- VTiGe4 (No. 22), Nb(V), sublattice concentration 1/6: DFT-r2SCAN cell length a 4.950 Å, unit cell dimension b 8.540 Å, lattice parameter c 8.678 Å, average distance from the impurity site to the 10 nearest atoms 2.789 Å, ΔV/V (per-atom volumes) 1.024 %
- beta-WB (Cmcm): DFT-PBE cell length a 3.179 Å, unit cell dimension b 8.501 Å, lattice parameter c 3.103 Å, calculated density 15.42 g/cm^3, nearest-neighbor distance averaged over all atoms 2.099 Å, separation of the closest pair of atoms 1.866 Å [measured: a = 3.19 Å (oC8, on the paper's own axes), density 16 g/cm³ (β)]
- ordered Mg0.4Zn0.6O (No. 166), Cu(Zn) (site 1 of 2), doped with 11.1% copper: DFT-PBE cell length a 3.060 Å, lattice parameter c 37.18 Å, average distance from the impurity site to the 6 nearest atoms 2.178 Å, ΔV/V (per-atom volumes) 0.095 %
- RuWP2 (No. 31), Zr(W), doped with 12.5% zirconium: DFT-PBEsol cell length a 3.123 Å, unit cell dimension b 5.754 Å, lattice parameter c 6.216 Å, average distance from the impurity site to the 6 nearest atoms 2.580 Å, ΔV/V (per-atom volumes) 2.001 %
- CoAl, (110) film, about 8 Å thick: DFT-PBEsol cell length a 2.830 Å, unit cell dimension b 4.002 Å, nearest-neighbor distance averaged over all atoms 2.414 Å, vertical height h between the lowest and highest atoms 6.171 Å
- SnSiO4 (I-4), F substituting for O, 12.5% F: DFT-PBEsol cell length a 5.277 Å, lattice parameter c 8.467 Å, mean separation between the doped site and its nearest neighbour (NN) 1.624 Å, ΔV/V (per-atom volumes) 8.520 %
- WMo3 (P4/mmm): DFT-PBEsol cell length a 4.436 Å, lattice parameter c 3.134 Å
- 4H-germanium, In(Ge) (site 1 of 2), doped with 3.12% indium: DFT-r2SCAN cell length a 4.018 Å, lattice parameter c 13.24 Å, average distance from the impurity site to the 4 nearest atoms 2.559 Å, ΔV/V (per-atom volumes) 1.456 %